At the r2SCAN meta-GGA level, iridium-193 Mössbauer spectra of InIrBa (C2/m, No. 12) shows a Mössbauer quadrupole splitting of iridium of 2.61 mm/s, an electric field gradient (EFG) Vzz at iridium nuclei of 16.6 ×10²¹ V/m² and an Ir quadrupolar asymmetry parameter ηQ of 0.35. At the r2SCAN with HSE06's shift level, Ge13Sb50Te20Se17 glass (at.%) (remark: a learned potential made the glass; this method failed a lab check: Tauc gap, between like materials) shows a calculated optical band gap Eg from the Tauc plot of 0.400 eV. At the r2SCAN meta-GGA level, MnPtZn2 (Pmmn) shows an electric field gradient (EFG) Vzz at platinum nuclei of -4.96 ×10²¹ V/m² and a Pt quadrupolar asymmetry parameter ηQ of 0.29. At the r2SCAN meta-GGA level, IrMg4 (I4/m, No. 87) shows an electric field gradient (EFG) Vzz at iridium nuclei of 4.54 ×10²¹ V/m² and an Ir quadrupolar asymmetry parameter ηQ of 0.00. According to r2SCAN meta-GGA, iridium-193 Mössbauer spectra of CuIrTi (Cmcm, No. 63) has a Mössbauer quadrupole splitting of iridium of -2.20 mm/s, an electric field gradient (EFG) Vzz at iridium nuclei of -13.9 ×10²¹ V/m² and an Ir quadrupolar asymmetry parameter ηQ of 0.37. At the HSE06 with a spin-orbit shift level, the 2D heterostructure BiTeCl/WSe2 (remark: unreliable, as it has next to no gap) shows a calculated band gap Eg of the bottom layer of 1.720 eV and a calculated band gap Eg of the top layer of 1.337 eV. At the r2SCAN meta-GGA level, Au2Y6N (P2_1/c, No. 14) shows an electric field gradient (EFG) Vzz at gold nuclei of 11.8 ×10²¹ V/m², an Au quadrupolar asymmetry parameter ηQ of 0.34, an absolute value of the nuclear quadrupole coupling constant of gold of 156 MHz and a highest ν_NQR(Au) of 79.3 MHz. At the r2SCAN with spin–orbit coupling level, Co6MoTi (Pmm2, No. 25) shows a magnetocrystalline anisotropy constant of 0.71 MJ/m³ and a magnetocrystalline anisotropy (MCA) of 0.070 meV per magnetic atom. According to r2SCAN+U, RuMnCaO6 (P312, No. 149) has a u_rms of O along c at 298 K of 0.093 Å and an rms displacement of O perpendicular to c at 298 K of 0.088 Å. At the HSE06 hybrid DFT level, NaNi(SO4)2 (C2/m) shows a largest sphere-integrated Ni moment magnitude of 2.20 Bohr magnetons and a largest sphere-integrated O moment magnitude of 0.12 Bohr magnetons. According to r2SCAN with spin–orbit coupling, holes in Y2ZnO4 (C2/m) has a max. power factor/τ (T = 900 K) of 21 ×10¹⁰ W/(m K² s). At the r2SCAN meta-GGA level, Ga3Y2 (Cmcm, No. 63) shows a density of states at the Fermi level of 0.41 per eV per atom and a γ_band of 4.85 mJ/(mol K²).